| Compound | System | Functional | Remark | BE(O 1s) relative to E<sub>vac</sub> of the surface prior to adsorption (single-line experimental calibration) [eV] | O 1s binding energy shift relative to the substrate peak [eV] |
|---|---|---|---|---|---|
| HfO<sub>2</sub>(-111) (monoclinic, hydroxylated, 2.3 terminal OH + 2.3 bridging OH + 2.3 H<sub>2</sub>O per nm²) | surface O atom (bonded to H and 3 Hf; donating an H bond to O; 1.4 Å below the adsorbate-free surface's top heavy atom) beside reacted hexafluoroacetylacetone (enol) (split into C5HF6O2 (on Hf) and H (on O)), coverage 0.76 per nm² | HSE06 ΔSCF on r2SCAN+rVV10 geometries | its lab check passed, but had no case like this; other products may be lower | 536.39 | 1.66 |